{"formula": "V4CNS2", "sg": "P-3m1, No. 164", "xc": "DFT (r2SCAN)", "zz component of the C electric-field-gradient tensor in its principal axis system [×10²¹ V/m²]": 0.55, "asymmetry parameter of the electric field gradient at C": 0.00, "zz component of the N electric-field-gradient tensor in its principal axis system [×10²¹ V/m²]": -0.04, "zz component of the S electric-field-gradient tensor in its principal axis system [×10²¹ V/m²]": 2.87, "asymmetry parameter of the electric field gradient at S": 0.00, "magnitude of the S quadrupole coupling constant [MHz]": 4.81}
{"formula": "LiTlSeO4", "sg": "P63, No. 173", "xc": "DFT (r2SCAN)", "number of 2p electrons per oxygen atom in filled states": 4.9, "DOS-weighted average of E − E_VBM over occupied O 2p states [eV]": -2.29}
{"formula": "BaCuSi2O6", "sg": "I41/acd, No. 142", "xc": "DFT (r2SCAN)", "NN Si–O separation [Å]": 1.61, "NN Cu–O separation [Å]": 1.93, "NN Ba–O separation [Å]": 2.68}
{"formula": "Cs3Rb(TeO3)2", "sg": "P-3m1", "xc": "r2SCAN+rVV10", "NN Te–O separation [Å]": 1.86, "NN Rb–O separation [Å]": 2.79, "NN Cs–O separation [Å]": 3.07}
{"formula": "RbNaRu2O8", "sg": "P2/c, No. 13", "xc": "DFT (r2SCAN)", "distance to the convex hull [meV atom⁻¹]": 33, "cohesive energy per atom [eV per atom]": 4.26, "calculated density [g/cc]": 3.68}
{"formula": "La2ScSnO", "sg": "P4/mmm, No. 123", "xc": "DFT (r2SCAN)", "spectral reflectance R(λ) at 450 nm [%]": 44, "spectral reflectance R(λ) at 550 nm [%]": 48, "spectral reflectance R(λ) at 633 nm [%]": 45, "spectral reflectance R(λ) at 650 nm [%]": 45}
{"formula": "YIn2SnSe4", "sg": "P2/m, No. 10", "xc": "r2SCAN+rVV10", "resistivity–mean free path product along the worst axis [×10⁻¹⁶ Ω m²]": 109}
{"formula": "SrO2", "sg": "I4/mmm", "xc": "DFT (r2SCAN)", "average Bader charge of Sr [e]": 1.64, "average Bader charge of O [e]": -0.82}